Computed values

With PBEsol ΔSCF on r²SCAN+rVV10 geometries, we obtain for a surface Mo atom (bonded to 10 Mo, and to Cl of the adsorbate; 0.1 Å above the adsorbate-free surface's top heavy atom; one of 5 alike) beside the adsorbed product of the step TaCl5 → TaCl4* + Cl* on bare Mo(110) (coverage 0.89 per nm²) (remark: its lab check passed, but had no case like this; the product may have lower forms) a core-level Mo 3d5/2 binding energy (from the Fermi level, calibrated to one measured line) of 227.71 eV and a core-level Mo 3d5/2 binding-energy shift (relative to the substrate's own line) of -0.18 eV.